Calculated properties

zinc-blende SiC, v(Si)-O(C) complex, 3C polytype, charge 0, spin 1, about C3v symmetry; PBEsol on HSE06 geometries; total net spin on carbon atoms 1.84 electrons; total net spin on oxygen atoms 0.00 electrons; total net spin on silicon atoms 0.15 electrons
c-Si, C(i)-Ge(Si) complex, charge -1, spin 1/2, about Cs symmetry; PBEsol on HSE06 geometries; total net spin on carbon atoms 0.01 electrons; total net spin on germanium atoms 0.00 electrons; total net spin on silicon atoms 0.99 electrons